Computed values

The (Hᵢ + Nb_Hf) complex in monoclinic hafnium dioxide (total spin moment of 0 μB in the +2 charge state and 1 μB in the +1 charge state, with a metastable structure in the +1 charge state) was studied in r2SCAN meta-GGA (remark: the pair isn't bound at some charges; such values missed their lab check), where its emission FWHM at 0 K for electron capture in charge state +2 equals 0.53 eV.